Computed values

ordered Ba₀.₅Sr₀.₅InSnH (space group Pm, monoclinic), superlattice period 1 + 1 by HSE => average distance from Sr to its 3 nearest neighbors 2.701 angstrom, average distance from Ba to its 3 nearest neighbors 2.804 angstrom